DFT results

Compound & Space group & System & Method & Remark & Result \\
\hline
cubic SrPbDySbO6 & F-43m, cubic & - & SevenNet-0 (machine-learned potential) & without LO-TO splitting & top zone-centre optical mode 776 cm^-1 \\
Ti6ZnSn & P-6m2 & - & PET-OMAD-S (machine-learned potential) & - & average volume per atom 16.6 Å³ per atom \\
hexagonal Ge3Si3N8 & P-6, hexagonal & - & PBEsol & - & average volume per atom 11.4 Å³ per atom \\
Zn2Ga3AlO8 & R-3m & +1.5% biaxial strain in the (0001) plane, other dimensions held & PBEsol & - & average nearest-neighbour interatomic distance 1.968 Å; shortest O–X distance (X in the first shell) 1.948 Å; largest O–ligand distance in the first coordination shell 2.014 Å \\
trigonal NbW2CN2 & P3m1, trigonal & under 2 GPa pressure & CHGNet 0.3.0 (machine-learned potential) & doubtful: it relaxed to a cell whose proportions differ from the given one's by over 8% & average volume per atom 12.6 Å³ per atom \\
monoclinic WMoSi4 & C2/m, monoclinic & ε_[001] = -3%, uniaxial & PET-MAD-S 1.6 (machine-learned potential) & - & E_strained − E_unstrained 12.54 meV/atom; uniaxial tensile stress (negative in compression) -10.57 GPa \\
tetragonal Ta2CN & P4/nmm, tetragonal & under biaxial strain of +3% in the (100) plane, other dimensions fixed & PBE & - & calculated E_g 0.00 eV \\
tetragonal Sc2Al2As3N & I4/mmm, tetragonal & - & r2SCAN & - & density of states N(E) averaged over approximately E_F ± 0.2 eV 0.112 states/eV per atom \\
rhombohedral In5SbAs4 & R3m, rhombohedral & - & MACE-MPA-0 (machine-learned potential) & - & formation energy -0.21 eV atom⁻¹ \\
monoclinic CoAuSb4 & C2/m, monoclinic & - & SevenNet-l3i5 (machine-learned potential) & doubtful: it includes the strain energy of another functional's geometry & formation energy 0.04 eV atom⁻¹ \\
monoclinic TiV2NbO8 & Pm, monoclinic & +1% biaxial strain parallel to (010) & PET-OMat-S (machine-learned potential) & - & average volume per atom 18.2 Å³ per atom \\
hexagonal AgBGe & P6_3/mmc, hexagonal & - & SCAN & - & calculated E_g 0.00 eV \\